Calculated properties

HSE gives ScBi2FeO6 (R3, #146) (remark: not the ground state) a net magnetization of 0.5 μ_B/atom. GGA-PBE gives ordered GaAs0.75P0.25 (P-43m, #215) a ΔH_mix relative to GaP (F-43m) and GaAs (F-43m) of 5.934 meV per atom. PBE+D3 gives ordered In0.4Al0.6As0.8P0.2 (Imm2, #44) an electron effective mass m* of 0.09 m₀. revTPSS gives La3LuO6 (R-3, #148) a theoretical band gap Eg of 3.9 eV.